Computed values

## Fe2BrF5 in P4/nbm
r2SCAN+rVV10 results
magnetic energy difference ΔE = E_other − EFM (lowest-energy other order): -225 meV per magnetic atom